First-principles data

1. bixbyite In2O3 in Ia-3, F on O's site next to Si on In's site, charge +2, C1 symmetry: HSE06 at r²SCAN's lattice ⟨d(Si–O)⟩ over 4 O neighbors of the defect Si 1.686 angstrom, ⟨d(F–In)⟩ over 3 In neighbors of the defect F 2.202 angstrom